At the DFT (PBE) level, chalcopyrite BeSiN2 (space group I-42d) shows a density ρ of 3.19 g/cc, an energy above the lowest-energy combination of other phases of 1 meV atom⁻¹ and a cohesive energy of the solid of 5.91 eV per atom. In experiments on BeSiN2 (wurtzite, P63mc), the density is 3.24 g/cm³ (X-ray density).
According to r2SCAN+D4, triclinic YSc₂Te₂Br₅ (space group P1̄) has a density ρ of 4.01 g/cc and an energy above the lowest-energy combination of other phases of 32 meV atom⁻¹.
According to r2SCAN+rVV10, monoclinic Cs₃Au₃SbAs (space group P2₁/m) has a density ρ of 7.21 g/cc, an energy above the lowest-energy combination of other phases of 3 meV atom⁻¹ and a cohesive energy of the solid of 3.02 eV per atom.
At the r2SCAN+rVV10 level, trigonal nickel zirconium telluride Ni₅Zr₃Te₆ (space group P3) shows a density ρ of 7.23 g/cc and a cohesive energy of the solid of 4.76 eV per atom.
According to DFT (PBE), RhPtIn (space group Pnma) has a density ρ of 13.79 g/cc, an energy above the lowest-energy combination of other phases of 48 meV atom⁻¹, a cohesive energy of the solid of 4.83 eV per atom and a DOS at EF of 0.68 per eV per atom.
At the DFT (PBE) level, orthorhombic W-Ni-Be compound WNiBe (space group Pnma) shows a density ρ of 12.45 g/cc, an energy above the lowest-energy combination of other phases of 107 meV atom⁻¹, a cohesive energy of the solid of 5.83 eV per atom and a DOS at EF of 0.52 per eV per atom.
According to r2SCAN meta-GGA, orthorhombic thallium copper manganese selenide TlCuMn₂Se₃ (space group Cmme) has a density ρ of 6.22 g/cc, an energy above the lowest-energy combination of other phases of 76 meV atom⁻¹ and a cohesive energy of the solid of 3.48 eV per atom.
At the r2SCAN meta-GGA level, monoclinic calcium manganese oxide Ca₂Mn₃O₈ (space group C2/m) shows a density ρ of 4.16 g/cc, an energy above the lowest-energy combination of other phases of -44 meV atom⁻¹ and a cohesive energy of the solid of 5.34 eV per atom.
According to r2SCAN+rVV10, triclinic Pb(PF₆)F (space group P1̄) has a density ρ of 5.67 g/cc, an energy above the lowest-energy combination of other phases of -47 meV atom⁻¹ and a cohesive energy of the solid of 4.25 eV per atom.
According to r2SCAN meta-GGA, SmPd2Ge (space group Pnma) has a density ρ of 9.63 g/cc, an energy above the lowest-energy combination of other phases of -15 meV atom⁻¹ and a DOS at EF of 0.37 per eV per atom.
At the r2SCAN meta-GGA level, NaIrGe4 (space group I4/mcm) shows a density ρ of 6.89 g/cc, an energy above the lowest-energy combination of other phases of 77 meV atom⁻¹, a cohesive energy of the solid of 4.08 eV per atom and a DOS at EF of 0.17 per eV per atom.
According to r2SCAN meta-GGA, LaFe4Co8 (space group I4/mmm) has a density ρ of 8.27 g/cc, an energy above the lowest-energy combination of other phases of 112 meV atom⁻¹, a cohesive energy of the solid of 4.68 eV per atom and a DOS at EF of 0.88 per eV per atom.
At the r2SCAN meta-GGA level, hexagonal uranium tantalum carbide U₂TaC₃ (space group P6₃/mmc) shows a density ρ of 14.35 g/cc, an energy above the lowest-energy combination of other phases of 27 meV atom⁻¹, a cohesive energy of the solid of 7.41 eV per atom and a DOS at EF of 0.75 per eV per atom.
According to r2SCAN meta-GGA, rhombohedral rubidium cadmium arsenide RbCd₄As₃ (space group R3̄m) has a density ρ of 5.77 g/cc, an energy above the lowest-energy combination of other phases of -12 meV atom⁻¹ and a cohesive energy of the solid of 2.06 eV per atom.
According to r2SCAN+U+rVV10, hexagonal CsNiF₃ has a density ρ of 4.86 g/cc and an energy above the lowest-energy combination of other phases of 17 meV atom⁻¹.
At the r2SCAN meta-GGA level, orthorhombic tantalum nickel phosphide Ta₂NiP (space group Pmn2₁) shows a density ρ of 13.13 g/cc, an energy above the lowest-energy combination of other phases of 24 meV atom⁻¹, a cohesive energy of the solid of 6.72 eV per atom and a DOS at EF of 0.41 per eV per atom.